Calculated properties

Compound	Symmetry	System	Theory	Remark	Absolute Seebeck coefficient S(T = 300 K) at doping level N = 1e+18 cm⁻³ [uV/K]	Absolute Seebeck coefficient S(T = 300 K) at doping level N = 1e+19 cm⁻³ [uV/K]	Absolute Seebeck coefficient S(T = 300 K) at doping level N = 1e+20 cm⁻³ [uV/K]	Absolute Seebeck coefficient S(T = 300 K) at doping level N = 1e+21 cm⁻³ [uV/K]
TiP2O6F2	#164	conduction electrons	HSE06 with spin–orbit coupling	-	-606	-408	-215	-63
BaMg2Si2O7	C2/c	holes	r²SCAN with spin–orbit coupling	The holes are so heavy that they may hop rather than move in bands, which the calculation assumes	734	536	338	146